DFT results

GGA-PBEsol gives the zirconium silicide Zr₂Si (I4/mcm) a cell parameter a of 6.548 Å and a lattice parameter c of 5.265 Å. Experimentally, it has a = 6.612, c = 5.294 Å (CuAl2 type (C16), X-ray diffraction).

LDA gives MoSi2-type Zr2Pd (I4/mmm) a mean density of states in a window of roughly ±0.2 eV centred on E_F of 0.678 states/eV per atom and a mean Fermi velocity ⟨v_F⟩ of 4.250 10⁵ m/s.

LDA predicts that the potassium rubidium tin oxide KRbSn₂O₃ (R-3m) has a formation enthalpy of -1.67 eV atom⁻¹.

EAM (force field) predicts that a (11-20) slab of intermetallic NiCu (P-6m2) (film thickness 8.6 Å) has a specific surface energy of 2.75 J/m2.

r²SCAN+D3(BJ)-ATM predicts that a sheet of WVS4 (C2/m) (4 layers) has a cleavage energy E_cl of 0.38 J/m2.

r²SCAN gives a (1 0 0) slab of intermetallic PtCu₃ (P2/m) (film thickness 4.2 Å) (remark: doubtful: it includes the strain energy of another functional's geometry) a specific surface energy of 2.02 J/m2.

HSEsol gives a neutral Ta self-interstitial (Taᵢ) in lanthanum yttrium tantalum oxide LaYTa₂O₈ (P2) (simulation box of 24 atoms) a calculated widest gap in the density of states around E_F of 2.963 eV, a calculated HOMO-LUMO energy gap ΔE_HL of 0.941 eV, a total magnetization of the cell of 1 μB and a largest local magnetic moment (spin contribution) of 0.359 μB.

GGA-PBEsol gives the vanadium titanium silicide VTi₃Si₄ (Pmmm) a cell parameter a of 3.500 Å, a lattice parameter b of 4.184 Å and a lattice parameter c of 7.519 Å.

PBE+D3(BJ) gives a sheet of Sb4SSe2Te3 (Cm) (1 layer) (remark: doubtful) an IP of 4.87 eV.

r²SCAN gives a (1 1 1) slab of Ni (Fm-3m) (film thickness 10.0 Å) (remark: doubtful: it includes the strain energy of another functional's geometry) a specific surface energy of 2.08 J/m2. Experiment gives Ni (Fm-3m) a mean surface energy of 1.81 J/m² (at the melting point).

GGA-PBEsol gives AlB₄N₃P₂ (Cm) a cell parameter a of 10.29 Å, a lattice parameter b of 2.739 Å and a lattice parameter c of 7.479 Å.

GGA-PBE gives the vanadium niobium oxide VNbO₅ (Pmc2₁) a formation enthalpy of -2.41 eV atom⁻¹.